DFT results

* Ba3ScNb2O9 (P-3m1, no. 164), Cs-on-Ba substitution (CsBa) (site 2 of 2), 1/6 substitution: HSE06 density of electronic states g(E) within roughly 0.4 eV on either side of the Fermi level 0.156 states/eV per atom
* CrWN2 (Cm, no. 8): r2SCAN density of electronic states g(E) within roughly 0.4 eV on either side of the Fermi level 0.357 states/eV per atom, maximum spin magnetic moment on a single atom 2.910 μB
* TaMo3 (P-1, no. 2): SG4 density of electronic states g(E) within roughly 0.4 eV on either side of the Fermi level 0.497 states/eV per atom
* SrRu2GeAs (I4mm, no. 107), Cu-on-Ru substitution (CuRu), 1/10 substitution: r2SCAN density of electronic states g(E) within roughly 0.4 eV on either side of the Fermi level 0.395 states/eV per atom
* ZrNi4Ga (F-43m), Cd substituting for Ga, 1 in 4: r2SCAN density of electronic states g(E) within roughly 0.4 eV on either side of the Fermi level 0.770 states/eV per atom
* Ta3Ru3GeSi2 (P-62m, no. 189): LAK density of electronic states g(E) within roughly 0.4 eV on either side of the Fermi level 0.518 states/eV per atom
* La2IrPd3Ga4 (P-4m2), neutral Pd interstitial, 30-atom cell: HSE06 density of electronic states g(E) within roughly 0.4 eV on either side of the Fermi level 0.467 states/eV per atom
* Sn2Si5C (Pm, no. 6), As-on-C substitution (AsC), 1/4 substitution: HSEsol density of electronic states g(E) within roughly 0.4 eV on either side of the Fermi level 0.146 states/eV per atom